Calculated properties

HSE06 on r2SCAN geometries run on InGaZnO₄ in the amorphous phase, O atom (bonded to 2 In and 1 Ga; 3.88 Å from the defect) at an O vacancy (charge 0; the missing O was bonded to 3 In and 1 Ga; nearest metals In at 1.7 Å, In at 2.2 Å, Ga at 2.2 Å, In at 2.3 Å and Ga at 3.5 Å) (remark: such values missed their lab check; a learned potential made the glass; it may ionize in a larger cell) finished: nuclear quadrupole coupling constant C_Q of ¹⁷O = 5.09 MHz